Simulation summary

PBEsol run on WScAcO6 (P312, No. 149) finished: lowest zone-center optical phonon frequency (negative if imaginary) = 85.22 cm⁻¹, direction-averaged optical dielectric constant = 4.568, long-wavelength index of refraction (isotropic average) = 2.137, linear birefringence (e-ray index minus o-ray index) = -0.138